According to MEAM (force field), Fe₂Al (I4₁/amd) (remark: doubtful: the cell is unstable against strain in DFT) has a C44 of 56.99 GPa and a polycrystalline Poisson's ratio ν (Hill average) of 0.381.
At the SevenNet-l3i5 (machine-learned potential) level, V₂Al₃ (P4/m) shows a C44 of 60.04 GPa, a polycrystalline Poisson's ratio ν (Hill average) of 0.390, a longitudinal acoustic velocity (polycrystalline average) of 6.403 km s⁻¹, a transverse sound velocity v_t of the polycrystalline aggregate of 2.723 km s⁻¹ and a Debye temperature from elastic wave velocities of 376.0 K.